First-principles data

| Crystal | Space group | Functional | Volume [Å³/atom] |
|---|---|---|---|
| Ba3SrSe3Te | Pmmm, no. 47 | GGA-PBEsol | 36 |